{"formula": "InGaZnO₄ with an amorphous structure", "case": "O atom (neighbours Zn at 1.92 Å (which has 4 O), Zn at 2.05 Å (5 O), In at 2.10 Å (4 O), In at 2.36 Å (6 O); 2.94 Å from the defect) at an O vacancy (charge +1; the missing O was bonded to 2 In, 1 Ga and 1 Zn; nearest metals Zn at 2.2 Å, In at 2.2 Å, In at 2.4 Å, Ga at 2.8 Å and Zn at 3.2 Å)", "xc": "DFT-r2SCAN", "remark": "not checked against measurements; a learned potential made the glass; it may ionize in a larger cell; this form is never the stable one in HSE06", "isotropic ¹⁷O hyperfine coupling [MHz]": -60.1, "principal ¹⁷O hyperfine value (smallest in size) [MHz]": -48.6, "principal ¹⁷O hyperfine value (middle in size) [MHz]": -48.9, "principal ¹⁷O hyperfine value (largest in size) [MHz]": -82.7}